First-principles data

With r2SCAN, we obtain for NdPtGa(0 0 1) surface (Pnma) (outermost layer Ga, subsurface Pt) a displacement of surface gallium atoms away from the middle of the slab of -0.04 angstrom.